DFT results

## TiNiIrSn (I-4m2)
HISS results
V/N: 15.0 Å3/atom